Al4B4N7As [Pm], C on the N site (site 2 of 7), 14.3% C doping
functional: LDA
DOS near E_F (about ±0.4 eV): 0.031 states/eV per atom

Al3Ga2P3As2 [Cm]
functional: PET-OMat-S (machine-learned potential)
modulus of rigidity (Hill average): 43.93 GPa
aggregate Young's modulus Y (VRH): 109.7 GPa
highest Γ-point phonon frequency of the simulation cell: 420.8 1/cm

Au3AsS3 [R3c], Sb on the As site, 1-in-4 replacement
functional: HSE06@PBE
computed width of the largest electronic gap close to E_F: 1.859 eV
computed E_gap (HOMO-LUMO): 1.859 eV

GaSBr [Pmmn], neutral Ga vacancy, periodic cell with 24 atoms
functional: PBE+D3(BJ)
mean radial displacement of the defect's first coordination shell (positive outward): 0.090 angstrom
largest host-atom relaxation distance: 1.275 angstrom